Relaxed structures from a DFT study of interstitial O near the interface of amorphous HfO2 on amorphous In2O3

They can include metastable forms and reference structures, such as a clean host or a free molecule. Learned potentials proposed many of the starting structures, and made any amorphous part.

A periodic cell (Hf40In52O159), relaxed in r2SCAN:
251
Lattice="11 0 0 0 11 0 0 0 26.2338" pbc="T T T"
O 7.729 3.703 0.016
O 9.34 7.009 0.156
Hf 7.557 8.125 0.213
O 5.883 9.447 0.176
Hf 5.783 5.326 0.397
In 9.747 0.129 0.616
O 1.016 0.74 0.554
O 10.924 4.473 0.552
O 3.998 6.173 0.614
O 7.687 0.853 0.724
In 1.885 5.462 0.66
O 2.676 3.526 1.013
O 2.907 9.794 1.032
In 0.706 2.73 1.348
In 5.683 0.213 1.402
In 3.766 8.018 1.462
O 3.786 1.233 1.619
O 6.672 6.962 1.632
O 8.677 9.282 1.624
In 10.797 8.221 1.829
O 9.852 1.858 1.908
In 7.89 2.794 2.081
O 1.785 7.299 2.14
O 5.658 4.444 2.186
In 2.13 0.107 2.456
O 6.112 1.865 2.672
In 4.227 2.964 2.751
O 1.112 4.819 2.911
O 0.271 10.056 3.039
O 8.242 4.612 3.148
O 1.349 1.906 3.263
In 7.545 9.133 3.325
O 5.669 10.095 3.291
O 4.357 7.366 3.432
In 6.458 5.903 3.495
In 10.171 5.253 3.558
O 10.112 7.366 3.657
In 10.28 1.367 3.931
In 2.414 6.347 3.896
O 8.256 1.927 4.133
O 3.538 4.421 4.211
O 7.238 7.527 4.493
O 2.729 10.493 4.489
In 6.369 0.869 4.602
O 4.371 1.929 4.69
O 10.458 3.374 4.698
In 1.587 3.544 4.651
In 4.311 8.988 4.838
O 7.964 10.363 4.938
In 0.845 9.515 5.021
O 2.305 7.99 5.313
O 6.427 4.981 5.447
In 8.304 3.574 5.466
O 1.334 5.513 5.626
In 9.01 7.461 5.636
O 10.759 0.395 5.68
O 9.305 5.446 5.67
In 4.823 3.654 5.856
In 3.224 0.801 6.145
O 6.704 2.365 6.234
O 5.142 10.639 6.187
O 1.85 2.489 6.423
O 10.416 8.821 6.45
O 4.671 7.864 6.641
In 9.034 10.475 6.669
In 2.673 6.683 7.042
In 10.795 4.902 7.054
In 6.06 6.294 7.167
O 7.635 7.845 7.19
O 4.218 5.145 7.279
O 9.667 3.06 7.4
In 0.348 1.54 7.524
O 4.217 2.273 7.496
O 1.907 10.833 7.606
In 6.027 1.314 7.877
In 5.765 9.28 7.888
O 7.439 10.72 8.079
O 1.609 4.983 8.175
O 10.132 6.453 8.315
O 10.154 0.05 8.389
In 2.993 3.559 8.573
O 7.316 5.105 8.597
O 1.744 7.661 8.611
In 0.403 9.22 8.585
O 4.73 10.892 9.014
In 8.308 7.127 9.096
O 5.973 7.591 9.12
In 8.704 3.441 9.31
O 1.518 2.115 9.362
In 2.681 0.295 9.591
O 6.644 2.342 9.601
In 0.733 6.03 9.743
O 9.587 8.827 9.701
O 10.462 4.318 9.931
In 8.646 10.769 9.991
O 4.064 4.139 10.216
In 6.052 4.456 10.179
O 1.357 9.953 10.442
O 9.339 1.772 10.619
O 6.7 9.963 10.844
In 5.6 0.768 10.855
In 0.353 2.861 11.076
O 7.937 7.267 11.191
In 5.702 7.968 11.175
O 3.619 1.083 11.323
O 7.852 4.241 11.28
O 3.583 7.414 11.265
O 1.669 4.718 11.523
O 0.468 7.136 11.467
O 5.747 5.863 11.746
In 9.693 8.254 11.823
In 2.003 8.586 11.871
In 3.659 5.405 11.963
O 9.041 10.279 12.06
In 8.279 2.568 12.409
O 6.726 1.178 12.499
O 0.974 1.603 12.743
O 10.224 3.679 12.848
In 7.687 5.818 12.755
In 3.056 2.209 12.991
In 0.234 5.502 12.968
O 4.42 3.704 13.133
O 5.822 8.672 13.19
In 7.195 10.246 13.221
In 10.482 -0.001 13.339
O 0.204 9.054 13.293
O 9.502 6.784 13.42
O 3.114 9.097 13.554
O 9.263 1.583 14.01
O 7.193 3.527 14.139
O 1.552 4.003 14.242
O 3.98 6.105 14.172
O 3.645 1.035 14.588
Hf 0.114 2.683 14.601
O 6.719 6.048 14.584
O 0.785 6.494 14.742
Hf 4.515 8.122 14.72
O 8.733 9.322 14.669
Hf 5.379 4.357 14.803
In 2.235 10.463 14.821
O 6.884 0.389 15.135
O 0.495 0.581 15.138
Hf 10.436 8.056 15.127
Hf 2.417 5.548 15.532
Hf 7.92 2.249 15.593
O 9.667 3.677 15.632
O 1.185 8.878 15.723
O 6.164 8.464 15.845
O 3.569 3.894 15.937
O 3.85 9.794 16.08
Hf 4.908 0.663 16.186
O 5.881 2.648 16.235
O 9.229 6.573 16.273
O 3.328 7.227 16.336
Hf 7.141 6.871 16.439
Hf 8.069 10.116 16.471
O 9.12 0.879 16.583
O 0.866 2.489 16.606
O 5.677 5.401 16.705
O 10.037 9.428 16.89
Hf 9.387 4.772 17.281
Hf 0.064 0.807 17.404
O 1.706 5.103 17.373
Hf 2.257 8.57 17.381
O 8.018 3.273 17.452
O 6.239 10.768 17.464
O 3.636 1.219 17.611
Hf 2.545 3.171 17.65
O 7.835 8.416 17.754
O 1.499 10.464 17.878
Hf 6.217 4.022 17.993
O 0.645 7.538 18.138
O 7.637 5.649 18.225
O 4.372 3.488 18.558
O 10.582 4.495 18.804
Hf 9.889 8.661 18.79
O 8.465 10.43 18.813
O 10.059 1.607 19.048
O 1.473 1.723 18.957
Hf 6.555 9.725 19.107
O 3.176 9.099 19.171
O 5.825 7.886 19.337
Hf 2.9 0.206 19.363
Hf 1.179 5.872 19.373
O 2.099 3.943 19.647
O 3.126 6.306 19.553
O 9.065 7.199 19.872
O 4.947 10.789 19.878
O 6.114 4.501 20.062
Hf 0.217 2.971 20.15
Hf 7.131 6.43 20.176
O 10.479 9.931 20.234
Hf 8.92 0.644 20.432
Hf 4.062 3.741 20.529
Hf 4.017 7.716 20.464
O 7.194 1.85 20.591
O 0.502 7.444 20.669
O 3.64 1.763 20.769
O 7.161 10.294 21.043
O 0.261 4.939 21.217
O 1.911 10.79 21.205
O 8.403 5.152 21.258
O 9.564 2.522 21.364
O 5.451 6.66 21.445
Hf 5.588 0.837 21.5
Hf 0.802 9.144 21.719
Hf 7.431 3.522 21.846
Hf 9.876 6.538 21.809
O 7.761 7.616 21.934
O 1.052 2.499 22.024
O 3.145 4.759 22.01
O 2.758 8.142 21.974
O 5.338 2.898 22.14
O 9.316 0.151 22.375
O 9.95 8.54 22.593
O 4.264 -0.001 22.713
Hf 2.462 1.1 22.817
Hf 8.01 9.587 22.849
Hf 1.284 4.46 23.075
O 6.424 4.809 23.189
Hf 10.21 1.815 23.309
O 0.642 6.484 23.263
Hf 6.443 6.833 23.317
O 6.798 0.353 23.54
O 8.184 2.796 23.53
Hf 4.414 4.424 23.635
O 6.138 8.866 23.55
O 0.799 0.569 23.804
O 2.946 2.867 23.83
O 9.156 6.268 23.825
O 4.498 6.475 23.841
O 1.061 8.968 23.828
Hf 2.636 7.331 23.882
O 10.726 3.682 24.077
Hf 5.048 10.32 24.521
O 2.453 5.281 24.586
Hf 10.299 7.891 24.636
O 3.543 8.983 24.71
O 3.128 0.458 24.835
O 8.535 9.013 24.775
O 9.348 1.149 25.048
Hf 7.403 1.779 25.111
O 6.772 6.589 25.344
In 9.383 4.86 25.437
O 4.993 3.849 25.49
Hf 1.764 10.088 25.487
O 5.474 1.123 25.611
O 1.962 7.803 25.825
In 3.586 2.21 25.877
O 0.714 7.061 26.038
O 10.855 9.427 26.218

A periodic cell (Hf40In52O159), relaxed in r2SCAN:
251
Lattice="11 0 0 0 11 0 0 0 26.2338" pbc="T T T"
Hf 7.662 8.16 0.216
O 9.529 7.236 0.304
O 5.814 9.433 0.28
O 10.968 4.556 0.371
Hf 5.635 5.492 0.366
In 1.853 5.566 0.359
O 1.043 0.894 0.543
O 3.922 6.445 0.506
In 9.811 0.282 0.619
O 7.703 0.885 0.718
O 2.7 3.679 0.965
O 2.959 9.994 0.952
In 5.686 0.325 1.396
In 4.072 8.317 1.363
In 0.737 2.931 1.458
O 3.782 1.351 1.609
O 6.63 7.066 1.637
O 8.603 9.391 1.672
O 9.882 1.993 1.902
In 10.615 8.42 1.88
O 1.771 8.181 2.008
In 7.919 2.849 2.055
O 5.587 4.585 2.137
O 1.441 6.736 2.184
In 2.107 0.172 2.439
O 6.11 1.984 2.658
In 4.216 3.059 2.73
O 0.952 4.578 2.932
O 8.29 4.673 3.09
O 0.107 10.294 3.077
O 1.363 1.911 3.319
In 7.445 9.172 3.345
O 5.6 10.175 3.259
O 4.284 7.497 3.351
In 6.556 5.899 3.465
In 10.19 5.338 3.64
O 10.106 7.485 3.738
In 10.278 1.368 3.924
In 2.522 6.337 3.911
O 8.246 1.946 4.105
O 3.517 4.45 4.217
O 7.194 7.55 4.501
O 2.658 10.525 4.487
In 6.344 0.923 4.589
O 4.353 1.963 4.679
In 1.553 3.535 4.697
O 10.417 3.356 4.846
In 4.232 9.034 4.836
In 0.776 9.526 4.977
O 7.885 10.386 4.968
O 2.259 8.002 5.282
O 6.428 4.978 5.428
In 8.314 3.554 5.501
O 1.293 5.544 5.568
O 10.724 0.436 5.723
O 9.256 5.49 5.659
In 8.973 7.516 5.66
In 4.827 3.665 5.858
In 3.195 0.825 6.149
O 6.702 2.362 6.244
O 5.082 10.648 6.178
O 1.852 2.525 6.481
O 10.389 8.868 6.468
O 4.625 7.877 6.622
In 9.004 10.527 6.676
In 10.759 4.908 7.022
In 2.634 6.714 7.03
O 4.184 5.168 7.243
In 6.029 6.31 7.154
O 7.588 7.866 7.193
In 0.319 1.564 7.541
O 4.218 2.298 7.493
O 9.63 3.085 7.455
O 1.889 10.867 7.632
In 6.012 1.335 7.903
In 5.722 9.3 7.875
O 1.571 5.007 8.141
O 7.407 10.733 8.084
O 10.088 6.446 8.294
O 10.122 0.081 8.415
In 2.96 3.58 8.547
O 7.282 5.126 8.598
O 1.706 7.685 8.598
In 0.389 9.267 8.583
O 4.71 10.916 9.03
In 8.278 7.144 9.089
O 5.934 7.617 9.11
In 8.693 3.474 9.349
O 1.498 2.145 9.372
In 2.664 0.328 9.615
O 6.625 2.356 9.627
In 0.699 6.053 9.717
O 9.572 8.836 9.693
O 10.442 4.358 9.99
In 8.623 10.781 10.001
O 4.037 4.178 10.183
In 6.029 4.463 10.18
O 1.343 9.972 10.454
O 9.33 1.788 10.638
In 5.579 0.786 10.884
O 6.684 9.982 10.855
In 0.349 2.873 11.089
O 7.922 7.286 11.182
In 5.682 7.986 11.167
O 3.601 1.119 11.347
O 7.83 4.249 11.296
O 3.571 7.425 11.255
O 1.668 4.721 11.532
O 0.464 7.143 11.453
O 5.734 5.881 11.735
In 9.69 8.257 11.812
In 1.996 8.593 11.869
In 3.651 5.413 11.956
O 9.039 10.275 12.063
In 8.277 2.575 12.425
O 6.729 1.178 12.518
O 0.963 1.593 12.742
In 7.672 5.844 12.745
O 10.226 3.676 12.868
In 0.223 5.504 12.947
In 3.039 2.243 13.032
O 4.45 3.705 13.117
O 5.832 8.664 13.192
In 7.2 10.242 13.227
O 0.206 9.047 13.292
In 10.496 10.998 13.319
O 9.499 6.787 13.407
O 3.123 9.088 13.551
O 9.269 1.57 14.013
O 7.207 3.517 14.155
O 1.592 3.951 14.225
O 3.979 6.096 14.158
O 3.651 1.03 14.6
Hf 0.121 2.666 14.603
O 6.715 6.044 14.58
O 0.783 6.459 14.733
Hf 4.524 8.107 14.715
O 8.74 9.302 14.68
Hf 5.395 4.344 14.799
In 2.247 10.45 14.822
O 6.894 0.371 15.144
O 0.5 0.559 15.135
Hf 10.445 8.046 15.124
Hf 2.428 5.528 15.516
Hf 7.933 2.23 15.601
O 9.683 3.662 15.637
O 1.201 8.852 15.718
O 6.166 8.448 15.849
O 3.591 3.88 15.927
O 3.86 9.775 16.08
Hf 4.927 0.642 16.187
O 5.898 2.63 16.243
O 9.235 6.563 16.262
O 3.341 7.202 16.328
Hf 7.149 6.863 16.442
Hf 8.084 10.1 16.48
O 9.133 0.863 16.585
O 0.89 2.464 16.601
O 5.697 5.384 16.705
O 10.059 9.424 16.901
Hf 9.395 4.765 17.272
Hf 0.083 0.774 17.39
O 1.728 5.08 17.359
Hf 2.276 8.545 17.379
O 8.036 3.259 17.457
O 6.249 10.743 17.474
O 3.663 1.196 17.619
Hf 2.568 3.148 17.638
O 7.852 8.397 17.751
O 1.526 10.439 17.871
Hf 6.241 4.012 17.994
O 0.654 7.512 18.115
O 7.652 5.641 18.24
O 4.401 3.462 18.55
O 10.603 4.474 18.775
Hf 9.918 8.642 18.802
O 8.479 10.407 18.814
O 1.498 1.697 18.947
O 10.078 1.575 19.031
Hf 6.572 9.697 19.116
O 3.186 9.079 19.182
O 5.84 7.859 19.349
Hf 2.927 0.18 19.358
Hf 1.2 5.852 19.351
O 3.133 6.316 19.539
O 2.132 3.92 19.625
O 9.051 7.22 19.903
O 4.972 10.753 19.902
Hf 0.235 2.947 20.112
O 6.14 4.481 20.078
Hf 7.148 6.419 20.203
O 10.498 9.922 20.238
Hf 8.944 0.612 20.423
Hf 4.099 3.684 20.517
Hf 4.023 7.702 20.488
O 7.212 1.816 20.592
O 0.497 7.443 20.631
O 3.664 1.723 20.792
O 7.19 10.253 21.057
O 0.284 4.927 21.164
O 1.926 10.768 21.196
O 9.585 2.5 21.339
O 8.437 5.149 21.284
Hf 5.64 0.787 21.535
O 5.477 6.678 21.477
Hf 0.839 9.118 21.715
Hf 7.454 3.509 21.828
Hf 9.905 6.548 21.838
O 1.093 2.48 21.966
O 3.209 4.755 21.958
O 7.8 7.6 22.003
O 2.777 8.104 22.019
O 5.381 2.866 22.149
O 9.335 0.131 22.373
O 10.009 8.533 22.634
O 4.269 10.922 22.709
Hf 2.498 1.094 22.779
Hf 8.056 9.566 22.884
Hf 1.332 4.453 22.972
O 6.458 4.818 23.18
O 0.684 6.475 23.167
Hf 10.238 1.798 23.273
Hf 6.445 6.841 23.357
O 6.788 0.355 23.514
O 8.222 2.825 23.526
Hf 4.449 4.422 23.607
O 6.151 8.87 23.624
O 0.832 0.612 23.814
O 2.996 2.86 23.78
O 1.138 9.05 23.815
O 9.261 6.282 23.917
O 4.522 6.477 23.905
O 10.779 3.664 23.971
Hf 2.6 7.348 23.975
O 2.505 5.238 24.485
Hf 5.013 10.316 24.536
Hf 10.467 7.886 24.706
O 3.15 0.5 24.792
O 8.572 9.018 24.792
O 3.49 8.949 24.892
O 9.357 1.157 25.009
Hf 7.417 1.782 25.095
In 9.391 4.697 25.285
O 6.87 6.588 25.381
O 4.988 3.915 25.501
Hf 1.744 10.217 25.483
O 5.474 1.123 25.593
O 1.266 7.339 25.61
In 3.554 2.267 25.871
O 7.801 3.623 26.199
O 10.871 9.558 26.212

A periodic cell (Hf40In52O159, charge +1, net moment 1 μB), relaxed in r2SCAN:
251
Lattice="11 0 0 0 11 0 0 0 26.2338" pbc="T T T"
O 10.869 9.45 0.012
O 4.132 6.922 0.161
Hf 7.69 8.113 0.174
O 5.901 9.492 0.201
O 9.504 7.163 0.308
Hf 5.646 5.4 0.391
O 10.814 4.466 0.47
In 1.658 5.526 0.507
In 9.747 0.159 0.598
O 1.024 0.731 0.567
O 7.696 0.887 0.687
O 2.575 3.53 0.957
O 3.732 5.856 1.117
O 2.752 9.558 1.19
In 0.659 2.727 1.265
In 5.751 0.337 1.355
O 3.787 1.223 1.591
In 4.516 8.45 1.608
O 6.497 7.16 1.676
O 8.612 9.371 1.654
O 9.817 1.899 1.885
In 10.619 8.362 1.905
In 7.876 2.906 2.067
O 1.433 7.22 2.092
O 5.726 4.442 2.156
In 2.111 0.128 2.458
O 6.122 1.893 2.697
In 4.195 2.998 2.701
O 1.062 5.061 2.823
O 8.264 4.77 3.011
O 5.522 9.951 3.055
O 0.192 10.172 3.069
O 1.344 1.998 3.218
In 7.472 9.152 3.342
In 6.496 5.923 3.489
O 4.295 7.448 3.483
In 10.134 5.387 3.597
In 2.454 6.438 3.826
O 10 7.502 3.757
In 10.267 1.459 3.906
O 8.246 2.079 4.149
O 3.502 4.471 4.134
O 7.164 7.569 4.537
O 2.657 10.567 4.505
In 6.351 0.99 4.64
O 10.475 3.486 4.625
In 1.58 3.618 4.625
O 4.347 1.996 4.664
In 4.215 9.046 4.904
O 7.855 10.468 4.895
In 0.771 9.589 5.04
O 2.231 8.05 5.284
O 6.417 5.006 5.44
In 8.293 3.62 5.567
O 1.315 5.57 5.569
O 10.678 0.485 5.672
O 9.265 5.494 5.678
In 8.951 7.514 5.695
In 4.788 3.713 5.834
In 3.186 0.868 6.142
O 5.096 10.68 6.124
O 6.674 2.409 6.274
O 1.803 2.544 6.394
O 10.342 8.913 6.468
In 8.965 10.567 6.647
O 4.601 7.921 6.686
In 10.789 4.955 7.038
In 2.628 6.741 7.021
O 4.177 5.194 7.233
In 6.01 6.336 7.188
O 7.572 7.895 7.215
O 9.636 3.119 7.374
In 0.323 1.581 7.526
O 4.18 2.329 7.473
O 1.864 10.887 7.596
In 5.978 1.376 7.92
In 5.729 9.322 7.924
O 1.593 5.039 8.146
O 7.385 10.772 8.054
O 10.094 6.491 8.295
O 10.101 0.11 8.382
In 2.965 3.609 8.574
O 7.291 5.129 8.592
O 1.69 7.711 8.584
In 0.354 9.276 8.587
O 4.686 10.94 9.001
In 8.277 7.157 9.106
O 5.934 7.605 9.128
O 1.5 2.158 9.349
In 8.693 3.479 9.324
In 2.645 0.334 9.603
O 6.617 2.371 9.637
In 0.711 6.072 9.728
O 9.553 8.864 9.698
O 10.468 4.338 9.901
In 8.611 10.802 9.997
O 4.051 4.197 10.192
In 6.044 4.48 10.198
O 1.333 9.979 10.444
O 9.323 1.803 10.615
O 6.671 9.989 10.794
In 5.568 0.785 10.892
In 0.347 2.89 11.082
O 7.923 7.295 11.194
In 5.681 7.988 11.183
O 3.592 1.124 11.333
O 7.855 4.266 11.288
O 3.566 7.428 11.256
O 1.657 4.744 11.511
O 0.453 7.159 11.454
O 5.739 5.886 11.754
In 9.685 8.275 11.824
In 1.994 8.605 11.873
In 3.65 5.42 11.97
O 9.027 10.291 12.064
In 8.277 2.583 12.42
O 6.737 1.173 12.51
O 0.963 1.606 12.732
O 10.228 3.689 12.849
In 7.683 5.846 12.757
In 3.04 2.235 13.037
In 0.229 5.515 12.959
O 4.443 3.705 13.116
O 5.832 8.689 13.19
In 10.496 0.005 13.322
O 0.21 9.059 13.293
In 7.208 10.253 13.254
O 9.504 6.796 13.415
O 3.124 9.086 13.556
O 9.274 1.582 14.009
O 7.205 3.515 14.15
O 1.589 3.963 14.22
O 3.981 6.099 14.164
O 3.657 1.024 14.602
Hf 0.125 2.673 14.603
O 6.718 6.045 14.583
O 0.788 6.464 14.744
Hf 4.527 8.112 14.725
O 8.749 9.312 14.684
Hf 5.395 4.344 14.8
In 2.249 10.446 14.832
O 0.508 0.567 15.132
Hf 10.447 8.049 15.133
O 6.901 0.376 15.153
Hf 2.433 5.53 15.528
Hf 7.94 2.235 15.603
O 9.687 3.671 15.633
O 1.203 8.85 15.728
O 6.18 8.451 15.846
O 3.589 3.876 15.928
O 3.868 9.773 16.085
Hf 4.931 0.641 16.195
O 5.904 2.632 16.246
O 9.242 6.563 16.272
O 3.348 7.204 16.336
Hf 7.155 6.859 16.444
Hf 8.089 10.101 16.491
O 9.14 0.863 16.588
O 0.887 2.469 16.604
O 5.701 5.382 16.706
O 10.06 9.415 16.908
Hf 9.407 4.763 17.281
Hf 0.089 0.777 17.396
O 1.738 5.082 17.376
Hf 2.277 8.54 17.391
O 8.047 3.258 17.458
O 6.255 10.74 17.482
O 3.667 1.193 17.626
Hf 2.57 3.143 17.643
O 7.85 8.39 17.764
O 1.531 10.435 17.874
Hf 6.245 4.005 17.992
O 0.665 7.508 18.146
O 7.658 5.634 18.238
O 4.4 3.471 18.549
O 10.608 4.466 18.795
Hf 9.919 8.636 18.809
O 8.486 10.396 18.823
O 10.084 1.561 19.047
O 1.498 1.687 18.952
Hf 6.575 9.683 19.119
O 3.178 9.052 19.204
Hf 2.926 0.166 19.364
Hf 1.21 5.84 19.373
O 5.842 7.848 19.365
O 2.13 3.905 19.639
O 3.151 6.275 19.589
O 9.078 7.192 19.905
O 4.968 10.733 19.903
Hf 0.24 2.935 20.129
O 6.156 4.459 20.08
Hf 7.159 6.403 20.194
O 10.504 9.892 20.265
Hf 8.952 0.593 20.434
Hf 4.096 3.682 20.516
Hf 4.03 7.682 20.518
O 7.219 1.796 20.605
O 0.526 7.412 20.676
O 3.678 1.715 20.775
O 7.188 10.234 21.064
O 0.286 4.904 21.199
O 1.942 10.741 21.21
O 8.437 5.132 21.289
O 9.585 2.484 21.358
Hf 5.625 0.785 21.517
O 5.501 6.639 21.477
Hf 7.465 3.491 21.83
Hf 9.914 6.524 21.836
Hf 0.861 9.089 21.751
O 1.093 2.458 21.991
O 3.194 4.71 21.992
O 7.813 7.58 22
O 2.791 8.067 22.062
O 5.385 2.857 22.151
O 9.329 0.113 22.387
O 10.024 8.504 22.657
O 4.272 10.945 22.733
Hf 2.473 1.049 22.811
Hf 8.062 9.537 22.874
Hf 1.335 4.433 23.019
O 6.471 4.774 23.214
O 0.672 6.437 23.23
Hf 10.256 1.768 23.278
Hf 6.464 6.798 23.355
O 6.811 0.333 23.528
O 8.253 2.85 23.556
Hf 4.454 4.381 23.608
O 6.169 8.833 23.625
O 0.814 0.556 23.796
O 3.009 2.802 23.801
O 4.532 6.427 23.85
O 9.234 6.245 23.911
O 1.149 8.986 23.867
O 10.808 3.618 24.043
Hf 2.635 7.288 24.034
Hf 5.03 10.297 24.523
O 2.502 5.199 24.557
Hf 10.477 7.825 24.704
O 8.593 8.994 24.802
O 3.118 0.405 24.887
O 3.524 8.935 24.874
O 9.371 1.151 25.03
Hf 7.415 1.756 25.066
In 9.314 4.636 25.247
O 6.877 6.532 25.408
O 4.943 3.901 25.526
O 5.46 1.147 25.559
Hf 1.799 10.034 25.582
O 1.278 7.294 25.662
In 3.54 2.221 25.853
O 7.702 3.641 26.212

A periodic cell (Hf40In52O159, charge +1, net moment 1 μB), relaxed in r2SCAN:
251
Lattice="11 0 0 0 11 0 0 0 26.2338" pbc="T T T"
O 10.857 9.551 0.012
Hf 7.615 8.207 0.117
O 5.855 9.488 0.194
Hf 5.641 5.436 0.345
In 1.925 5.597 0.331
O 9.474 7.229 0.286
O 0.016 4.631 0.44
O 3.97 6.451 0.542
In 9.876 0.351 0.565
O 1.1 0.848 0.567
O 7.739 0.94 0.709
O 2.733 3.673 0.976
O 2.883 9.655 1.11
In 5.747 0.328 1.359
In 0.785 2.953 1.445
In 4.453 8.28 1.541
O 3.793 1.261 1.577
O 6.493 7.2 1.654
O 8.463 9.404 1.655
O 9.915 2.058 1.859
In 10.36 8.466 1.868
In 7.916 2.877 2.05
O 5.603 4.535 2.125
O 1.974 7.063 2.113
In 2.128 0.137 2.433
O 1.411 8.221 2.443
O 6.117 1.934 2.668
In 4.209 2.99 2.728
O 8.269 4.75 2.992
O 1.102 4.872 2.967
O 5.449 9.955 3.059
O 0.045 10.338 3.059
O 1.425 1.97 3.261
In 7.342 9.103 3.346
In 6.472 5.893 3.483
O 4.382 7.346 3.531
In 10.167 5.321 3.603
O 10.121 7.474 3.738
In 10.281 1.353 3.866
In 2.564 6.255 4.016
O 8.252 1.981 4.091
O 3.551 4.365 4.242
O 7.251 7.485 4.513
O 2.611 10.497 4.476
In 6.354 0.942 4.607
O 4.378 1.903 4.677
O 10.433 3.372 4.652
In 1.547 3.541 4.703
In 4.183 8.988 4.896
In 0.741 9.489 4.942
O 7.807 10.393 4.907
O 2.241 7.972 5.311
O 6.456 4.936 5.432
In 8.352 3.536 5.535
O 10.678 0.444 5.689
O 9.328 5.443 5.671
O 1.347 5.492 5.671
In 8.992 7.457 5.694
In 4.845 3.626 5.871
In 3.182 0.793 6.141
O 5.061 10.591 6.136
O 6.721 2.333 6.265
O 10.359 8.871 6.438
O 1.831 2.487 6.457
In 8.969 10.523 6.626
O 4.611 7.84 6.682
In 10.791 4.914 7.12
In 2.666 6.699 7.101
In 6.043 6.274 7.167
O 7.587 7.833 7.2
O 4.216 5.126 7.262
O 9.64 3.072 7.388
In 0.318 1.522 7.531
O 4.205 2.26 7.481
O 1.872 10.837 7.617
In 6 1.309 7.913
In 5.722 9.266 7.903
O 7.392 10.705 8.047
O 1.623 5.015 8.208
O 10.115 6.499 8.308
O 10.094 0.056 8.383
In 2.977 3.548 8.57
O 7.302 5.097 8.594
O 1.712 7.694 8.633
In 0.357 9.24 8.584
O 4.699 10.886 9.01
In 8.277 7.132 9.112
O 5.952 7.576 9.132
In 8.679 3.434 9.319
O 1.5 2.117 9.36
In 2.651 0.292 9.603
O 6.627 2.336 9.621
O 9.556 8.83 9.709
In 0.723 6.055 9.765
O 10.464 4.314 9.856
In 8.617 10.767 9.991
O 4.05 4.138 10.208
In 6.037 4.458 10.188
O 1.316 9.965 10.457
O 9.329 1.774 10.615
O 6.689 9.965 10.816
In 5.577 0.754 10.878
In 0.343 2.886 11.064
O 7.922 7.267 11.203
In 5.689 7.965 11.186
O 3.601 1.079 11.327
O 7.85 4.243 11.272
O 3.568 7.414 11.259
O 1.646 4.737 11.508
O 0.45 7.15 11.481
O 5.736 5.859 11.753
In 9.675 8.261 11.834
In 1.993 8.593 11.873
In 3.645 5.404 11.96
O 9.028 10.283 12.065
In 8.27 2.566 12.405
O 6.721 1.169 12.508
O 0.971 1.617 12.726
O 10.22 3.686 12.826
In 7.684 5.812 12.76
In 3.053 2.212 13.001
In 0.225 5.509 12.978
O 4.422 3.704 13.122
O 5.822 8.685 13.188
In 7.203 10.246 13.244
In 10.506 0.019 13.293
O 0.196 9.063 13.298
O 9.495 6.785 13.425
O 3.114 9.091 13.553
O 9.269 1.585 13.998
O 7.2 3.54 14.126
O 1.557 4.003 14.225
O 3.977 6.104 14.162
O 3.649 1.032 14.59
Hf 0.118 2.683 14.59
O 6.71 6.06 14.581
O 0.784 6.494 14.746
Hf 4.519 8.119 14.718
O 8.722 9.305 14.687
Hf 5.381 4.361 14.794
In 2.241 10.458 14.822
O 6.891 0.392 15.142
O 0.5 0.579 15.119
Hf 10.439 8.065 15.127
Hf 2.421 5.55 15.522
Hf 7.929 2.254 15.583
O 9.676 3.687 15.613
O 1.193 8.873 15.725
O 3.576 3.892 15.921
O 6.161 8.466 15.851
O 3.856 9.79 16.081
Hf 4.922 0.658 16.181
O 5.894 2.653 16.227
O 9.236 6.582 16.271
O 3.339 7.221 16.331
Hf 7.147 6.878 16.435
Hf 8.078 10.124 16.479
O 9.127 0.887 16.572
O 0.877 2.484 16.59
O 5.69 5.401 16.701
O 10.056 9.456 16.9
Hf 9.4 4.779 17.262
Hf 0.076 0.788 17.377
O 8.035 3.279 17.439
O 1.722 5.101 17.367
Hf 2.272 8.564 17.378
O 6.242 10.761 17.47
O 3.659 1.217 17.613
Hf 2.559 3.163 17.629
O 7.849 8.413 17.754
O 1.526 10.459 17.865
Hf 6.237 4.026 17.983
O 0.652 7.534 18.132
O 7.652 5.653 18.231
O 4.391 3.49 18.538
O 10.596 4.492 18.782
Hf 9.906 8.66 18.789
O 8.469 10.426 18.808
O 1.49 1.713 18.938
O 10.076 1.586 19.023
Hf 6.564 9.71 19.107
O 3.172 9.083 19.19
Hf 2.919 0.197 19.349
O 5.836 7.868 19.348
Hf 1.196 5.869 19.356
O 2.118 3.933 19.628
O 3.139 6.303 19.564
O 9.069 7.218 19.896
O 4.958 10.759 19.892
Hf 0.23 2.961 20.102
O 6.141 4.494 20.069
Hf 7.155 6.43 20.181
O 10.491 9.924 20.237
Hf 8.932 0.632 20.409
Hf 4.081 3.708 20.502
Hf 4.026 7.709 20.482
O 7.197 1.826 20.577
O 0.516 7.446 20.663
O 3.666 1.743 20.765
O 7.175 10.264 21.05
O 0.274 4.943 21.184
O 1.923 10.786 21.192
O 9.572 2.526 21.32
O 8.424 5.172 21.293
Hf 5.614 0.811 21.51
O 5.487 6.678 21.476
Hf 0.838 9.138 21.714
Hf 7.445 3.521 21.806
Hf 9.902 6.565 21.834
O 1.081 2.504 21.976
O 3.187 4.746 21.979
O 7.807 7.62 21.99
O 2.789 8.113 22.024
O 5.367 2.887 22.138
O 9.322 0.152 22.356
O 10.018 8.55 22.64
O 4.255 10.955 22.711
Hf 2.458 1.081 22.803
Hf 8.053 9.582 22.86
Hf 1.311 4.463 22.982
Hf 10.232 1.823 23.247
O 6.461 4.803 23.199
O 0.668 6.484 23.218
Hf 6.46 6.823 23.336
O 6.785 0.352 23.508
O 8.209 2.821 23.496
Hf 4.45 4.405 23.593
O 6.183 8.851 23.651
O 0.796 0.622 23.785
O 2.999 2.83 23.806
O 1.153 9.053 23.826
O 9.244 6.307 23.924
O 4.533 6.459 23.898
O 10.771 3.679 24.016
Hf 2.627 7.35 23.957
O 2.504 5.241 24.495
Hf 5.027 10.328 24.505
Hf 10.475 7.901 24.689
O 8.608 9.06 24.782
O 3.121 0.42 24.856
O 3.535 8.925 24.867
O 9.354 1.188 24.986
Hf 7.418 1.809 25.069
In 9.414 4.751 25.333
O 6.864 6.575 25.396
O 4.97 3.896 25.496
O 5.476 1.144 25.57
Hf 1.814 10.054 25.578
O 1.306 7.417 25.655
In 3.542 2.227 25.859
O 7.799 3.667 26.187
